Computed values

| formula | symmetry | case | functional | remark | result |
|---|---|---|---|---|---|
| SnGe2C | P-6m2 | - | PET-OMAD-S (machine-learned potential) | - | bulk modulus 88 GPa |
| NiAs2V2O8 | P21/c | - | PBE+U | - | lattice constant a 6.131 Å; lattice constant b 4.981 Å; lattice constant c 10.85 Å; β of the conventional cell 91.50 ° |
| ScYAlN3 | P3m1 | - | GW (G0W0@PBE) | - | calculated smallest direct gap 2.297 eV |
| Ge5HfN8 | Pm | - | PBEsol | doubtful: it includes the strain energy of another functional's geometry | formation energy -0.4 eV per atom |
| HgZn2S3 | P3m1 | biaxially strained by -0.5% in the (0001) plane | PET-MAD-S 1.6 (machine-learned potential) | - | volume 21 Å³ per atom |
| TiWRu2 | P4/mmm | - | AM05 | - | density of states within about 0.2 eV of the Fermi level 0.685 states/eV per atom; mean Fermi velocity 4.740 10⁵ m/s |
| Ti4CoAl7 | Imm2 | biaxially strained by -1.5% in the (001) plane | SCAN | - | density of states within about 0.4 eV of the Fermi level 0.551 states/eV per atom |
| ordered Hg0.5Cd0.5Se | P3m1 | - | PBE+D3 | - | volume 29 Å³ per atom |